DFT results

Calculations on MgMn2I6 (C2/m, #12) with r2SCAN+U+rVV10 yield an electron effective mass m* (in-plane) of 0.99 m0, a conduction-band density-of-states effective mass of 3.7 m0, a CB effective density of states at 300 K of 1.8e+20 cm⁻³, an E(next same-spin CB) − E(lowest CB) of 0.19 eV, a hole effective mass m_h* of 1.2 m0 and an effective hole mass in the layer plane of 0.82 m0.

With DFT-r2SCAN, we obtain for Cu2MnSiSe4 (I-42m, #121) a ΔE_f of -0.51 eV/atom.

Calculations on Ti6PtZn (Pm-3, #200) with DFT-r2SCAN yield a mean atoms-in-molecules (AIM) charge on Ti of 0.75 e, a mean atoms-in-molecules (AIM) charge on Pt of -2.81 e and a mean atoms-in-molecules (AIM) charge on Zn of -1.68 e.

With DFT-r2SCAN, we obtain for Y2Zn5Al (Cmcm, #63) a 400–700 nm absorption cross section per volume of a sphere in water in the small-particle limit of 19 μm²/μm³ and a 700–1350 nm absorption cross section per volume of a sphere in water in the small-particle limit of 5.5 μm²/μm³.

With r2SCAN+rVV10, we obtain for Rb2LiSbBr6 (Fm-3m) a conduction-band density-of-states effective mass of 1.4 m0, a CB effective density of states at 300 K of 4.3e+19 cm⁻³, an energy of the next conduction band above the lowest one of 0.94 eV, a hole effective mass m_h* of 1.1 m0, a valence band DOS mass of 3.7 m0 and a valence band effective density of states N_v at 300 K of 1.8e+20 cm⁻³.

With DFT-r2SCAN, we obtain for SrNi5P2 (Immm) an electronic density of states at the Fermi level N(E_F) of 0.67 per eV per atom.

With r2SCAN shifted to the HSE06 gap, we obtain for RbBiClF3 (C2/m, #12) a long-wavelength limit of the optical refractive index n_∞ of 1.65, a clamped-ion dielectric permittivity ε(∞) of 2.73, a real refractive index (589 nm) of 1.68, a Δn(λ → ∞) of 0.063, a double refraction for 589 nm light of 0.070 and a constringence of 33.

Calculations on Fe2Ni3Rh4 (C2/m, #12) with DFT-r2SCAN yield a zz component of the Fe electric-field-gradient tensor in its principal axis system of -1.10 ×10²¹ V/m² and a η of the EFG at Fe of 0.55.

With DFT-r2SCAN, we obtain for Li2TlBi3S6 (C2/m, #12) a Bader volume averaged over Li sites of 4.3 Å³, a Bader volume averaged over Tl sites of 27.3 Å³, a Bader volume averaged over Bi sites of 22.5 Å³ and a Bader volume averaged over S sites of 31.4 Å³.

Calculations on ZrAsH (P-6m2, #187) with DFT-r2SCAN yield an imaginary part of the dielectric constant due to interband transitions at 3 eV of 15 and an imaginary part of the dielectric constant due to interband transitions at 5 eV of 15.

With DFT-r2SCAN, we obtain for Am (Fm-3m, #225) an electronic density of states at the Fermi level N(E_F) of 1.01 per eV per atom.

With r2SCAN+rVV10, we obtain for SbS2 (P2_1, #4) a modulus of rigidity (G) of 16.7 GPa, an elastic modulus of 39.1 GPa, a Poisson's ratio of 0.17, a crystal density of 4.28 g/cm^3, a bulk modulus B of 19.4 GPa and a universal elastic anisotropy index of 0.51.

Calculations on La5CS4 (I4/m, #87) with DFT-r2SCAN yield a CIE 1976 lightness of 48, a CIE a* of 5, a b* (CIELAB color) of -2 and a CIELAB chroma of 6.

With r2SCAN+rVV10, we obtain for BaTeSe3 (P2_1/m, #11) a mean atoms-in-molecules (AIM) charge on Ba of 1.50 e, a mean atoms-in-molecules (AIM) charge on Te of 0.73 e and a mean atoms-in-molecules (AIM) charge on Se of -0.75 e.

Calculations on ZrRh4Zn2Ga (P4/mmm, #123) with DFT-r2SCAN yield a zz component of the Ga electric-field-gradient tensor in its principal axis system of 0.27 ×10²¹ V/m², a η of the EFG at Ga of 0.00, an absolute value of the nuclear quadrupole coupling constant of gallium of 1.11 MHz and a frequency of the uppermost Ga NQR line of 0.555 MHz.

With DFT-r2SCAN, we obtain for Ti3Nb2Al3 (Immm, #71) a ΔE_f of -0.33 eV/atom.